{"compound": "tetragonal CoNi2AgAl4", "space_group": "P4/mmm", "system": "neutral Ag vacancy defect, supercell of 32 atoms", "method": "HISS", "mean density of states in a window of roughly ±0.4 eV centred on EF [states/eV per atom]": 0.187, "near-EF spin polarization [%]": -6.07, "highest spin magnetic moment among all atomic sites [μ_B]": 1.607}